First-principles data

TaIr (Pnma) / PET-OMat-S (machine-learned potential) / formation energy: -0.6 eV atom⁻¹
Zn2SiO4 (Pbam) / vdW-DF2 / formation energy: -2.0 eV atom⁻¹; vs experiment: Zn2SiO4 (willemite, R-3): formation enthalpy -1644 kJ/mol (298 K)
monoclinic Ca₅AsP₇ (Cm, No. 8) / PET-OMAD-S+D3(BJ) (machine-learned potential) / formation energy: -1.0 eV atom⁻¹
tetragonal CaCo₂GeP (I4mm, No. 107) / HSE06 (remark: doubtful: it includes the strain energy of another functional's geometry) / formation energy: -0.5 eV atom⁻¹
hexagonal SnHgSeTe (P6₃mc, No. 186) / MS1 (remark: doubtful: it includes the strain energy of another functional's geometry) / formation energy: -0.1 eV atom⁻¹
orthorhombic Sr₂MgCdAl₈ (Immm, No. 71) / PBEsol+D3(BJ) (remark: doubtful: it includes the strain energy of another functional's geometry) / formation energy: -0.1 eV atom⁻¹
rhombohedral RbB₂NbO₆ (R3̄, No. 148) / r²SCAN+D3(BJ)-ATM / formation energy: -2.7 eV atom⁻¹
SnCd3SeTe3 (R3m) / r2SCAN (remark: doubtful: it includes the strain energy of another functional's geometry) / formation energy: -0.4 eV atom⁻¹